[PET-OMat-S (machine-learned potential)] Pt2NiIn4 (R-3m): lowest optical-branch frequency at the BZ center (negative for an imaginary mode) = 57.20 cm^-1
[PET-OMAD-S (machine-learned potential)] La2IrPd (P4/mmm): lowest optical-branch frequency at the BZ center (negative for an imaginary mode) = 40.91 cm^-1
[MACE-MPA-0 (machine-learned potential)] Co3Pt4Ni2 (C2/m): lowest optical-branch frequency at the BZ center (negative for an imaginary mode) = 81.64 cm^-1
[DFT (PBEsol)] Ca3PdIn3Ge2 (P-62m): lowest optical-branch frequency at the BZ center (negative for an imaginary mode) = 83.52 cm^-1
[PET-OMAD-S (machine-learned potential)] Ba2In2Bi2P (C2/m): lowest optical-branch frequency at the BZ center (negative for an imaginary mode) = 31.27 cm^-1
[DFT (PBEsol)] V3Ru4Zn (R-3m): lowest optical-branch frequency at the BZ center (negative for an imaginary mode) = 133.8 cm^-1
[MACE-MPA-0 (machine-learned potential)] Pd3Zn2O8 (C2/m): lowest optical-branch frequency at the BZ center (negative for an imaginary mode) = 111.7 cm^-1
[MACE-MPA-0 (machine-learned potential)] MgCdZn4O6 (C2/m): lowest optical-branch frequency at the BZ center (negative for an imaginary mode) = 64.83 cm^-1
[DFT (PBEsol)] Ba3SrCa2 (P4/mmm): lowest optical-branch frequency at the BZ center (negative for an imaginary mode) = 42.17 cm^-1
[DFT (PBEsol)] Cd2HgSe2Te (P3m1): lowest optical-branch frequency at the BZ center (negative for an imaginary mode) = 21.94 cm^-1
[DFT (PBEsol)] HfZr4C5 (I4/mmm): lowest optical-branch frequency at the BZ center (negative for an imaginary mode) = 109.8 cm^-1
[MACE-MPA-0 (machine-learned potential)] PtPd2Ni4 (R3m): lowest optical-branch frequency at the BZ center (negative for an imaginary mode) = 49.12 cm^-1
[DFT (PBEsol)] RbMgSbBr6 (P312): lowest optical-branch frequency at the BZ center (negative for an imaginary mode) = 24.88 cm^-1
[SevenNet-l3i5 (machine-learned potential)] MnGa2O4 (C2/m) (remark: not the ground state): lowest optical-branch frequency at the BZ center (negative for an imaginary mode) = 65.51 cm^-1
[DFT (PBEsol)] Sr3Au2In7 (C2/m): lowest optical-branch frequency at the BZ center (negative for an imaginary mode) = 34.43 cm^-1
[PET-OMat-S (machine-learned potential)] BaPdIn (C2/m): lowest optical-branch frequency at the BZ center (negative for an imaginary mode) = 44.61 cm^-1
[r2SCAN meta-GGA] CoNi4Cu (P4/mmm): lowest optical-branch frequency at the BZ center (negative for an imaginary mode) = 109.1 cm^-1
[DFT (PBEsol)] Nb2Ni (I4/mcm): lowest optical-branch frequency at the BZ center (negative for an imaginary mode) = 94.35 cm^-1
[DFT (PBEsol)] LaRuCoB2 (I-4m2): lowest optical-branch frequency at the BZ center (negative for an imaginary mode) = 104.9 cm^-1
[DFT (PBEsol)] In3Ga2As2Sb3 (R3m): lowest optical-branch frequency at the BZ center (negative for an imaginary mode) = 27.19 cm^-1
[DFT (PBEsol)] Ta5Mn4Rh (P4/mmm): lowest optical-branch frequency at the BZ center (negative for an imaginary mode) = 43.56 cm^-1
[DFT (PBEsol)] Bi2AsSe (R-3m): lowest optical-branch frequency at the BZ center (negative for an imaginary mode) = 48.00 cm^-1
[DFT (PBEsol)] ZrNbNiP (P21/m): lowest optical-branch frequency at the BZ center (negative for an imaginary mode) = 130.5 cm^-1
[MACE-MPA-0 (machine-learned potential)] TiCoAl4 (Amm2): lowest optical-branch frequency at the BZ center (negative for an imaginary mode) = 90.13 cm^-1
[DFT (PBEsol)] Co2AgCu (I4/mmm): lowest optical-branch frequency at the BZ center (negative for an imaginary mode) = 136.3 cm^-1
[SevenNet-0 (machine-learned potential)] Zn2Ga3Al3 (Immm): lowest optical-branch frequency at the BZ center (negative for an imaginary mode) = 33.60 cm^-1
[SevenNet-l3i5 (machine-learned potential)] La4Ga2Al (R-3m): lowest optical-branch frequency at the BZ center (negative for an imaginary mode) = 44.83 cm^-1
[SevenNet-l3i5 (machine-learned potential)] BaAlSiF (P4/nmm): lowest optical-branch frequency at the BZ center (negative for an imaginary mode) = 65.67 cm^-1
[BEEF-vdW] Sc2ZrIn (I4/mmm): lowest optical-branch frequency at the BZ center (negative for an imaginary mode) = 126.1 cm^-1
[DFT (PBEsol)] KCaBrI2 (P21/m): lowest optical-branch frequency at the BZ center (negative for an imaginary mode) = 34.35 cm^-1
[DFT (PBEsol)] Ti2Ni2Ga (P4/mbm): lowest optical-branch frequency at the BZ center (negative for an imaginary mode) = 115.5 cm^-1
[DFT (PBEsol)] TiMo2Al (F-43m): lowest optical-branch frequency at the BZ center (negative for an imaginary mode) = 155.2 cm^-1